According to r2SCAN+rVV10, PdYAs (Pnma) has a shear modulus μ of 58 GPa and a Young's modulus of 150 GPa.

At the DFT-r2SCAN level, Zr2MnS4 (Fd-3m) shows a shear modulus μ of 24 GPa and a Young's modulus of 65 GPa.

According to DFT-r2SCAN, Cs5Ge2TeS6 (C2/m) has a shear modulus μ of 5 GPa and a Young's modulus of 14 GPa.

At the DFT-r2SCAN level, RhCo3 (Fm-3m) shows a shear modulus μ of 65 GPa and a Young's modulus of 176 GPa.

According to DFT-r2SCAN, CoMn3Si4 (R3) has a shear modulus μ of 107 GPa and a Young's modulus of 269 GPa.

At the DFT-r2SCAN level, Mn3Nb2Te (C2) shows a shear modulus μ of 94 GPa and a Young's modulus of 225 GPa.

At the r2SCAN+rVV10 level, rock-salt BaSe (Fm-3m) shows a shear modulus μ of 24 GPa and a Young's modulus of 59 GPa.

According to DFT-r2SCAN, RuFeY (Imma) has a shear modulus μ of 45 GPa and a Young's modulus of 120 GPa.

According to DFT-r2SCAN, MgNi4Zn3 (I4/mmm) has a shear modulus μ of 62 GPa and a Young's modulus of 163 GPa.

According to DFT-PBEsol, CrV2H6 (Immm) has a shear modulus μ of 96 GPa and a Young's modulus of 243 GPa.

At the r2SCAN+U level, Tc2Cu2Sr2O7 (P1) shows a shear modulus μ of 65 GPa and a Young's modulus of 173 GPa.

At the r2SCAN+rVV10 level, AlGeSe (P63mc) shows a shear modulus μ of 23 GPa and a Young's modulus of 57 GPa.

According to r2SCAN+U, Lu4Cu4O9 (P21/m) has a shear modulus μ of 43 GPa and a Young's modulus of 117 GPa.

At the DFT-r2SCAN level, Na4MoO4 (Cmcm) shows a shear modulus μ of 27 GPa and a Young's modulus of 70 GPa.

According to DFT-r2SCAN, Mn3TiC (P4/nmm) has a shear modulus μ of 101 GPa and a Young's modulus of 232 GPa.

According to DFT-r2SCAN, GaIr2OsMn4 (I-4m2) has a shear modulus μ of 60 GPa and a Young's modulus of 163 GPa.

According to DFT-r2SCAN, GaZrMn2 (Fm-3m) has a shear modulus μ of 45 GPa and a Young's modulus of 116 GPa.

At the DFT-r2SCAN level, cubic PTO (Pm-3m) shows a shear modulus μ of 103 GPa and a Young's modulus of 263 GPa. Experimentally, PbTiO3 (P4mm) has a Young's modulus of 81 GPa (298 K).

At the DFT-r2SCAN level, CuBS2 (P-42m) shows a shear modulus μ of 18 GPa and a Young's modulus of 46 GPa.

According to DFT-r2SCAN, Y11Sb5O28 (Pm) has a shear modulus μ of 86 GPa and a Young's modulus of 217 GPa.

At the r2SCAN+rVV10 level, Sn4Pb2Sr2Ba (C2/m) shows a shear modulus μ of 20 GPa and a Young's modulus of 52 GPa.

At the DFT-r2SCAN level, AlCo3Hf2 (P-3m1) shows a shear modulus μ of 96 GPa and a Young's modulus of 243 GPa.

According to r2SCAN+rVV10, Al(PF6)3 (R32) has a shear modulus μ of 6 GPa and a Young's modulus of 16 GPa.

According to DFT-r2SCAN, Ni3La4Ca2N6 (I4/mmm) has a shear modulus μ of 53 GPa and a Young's modulus of 137 GPa.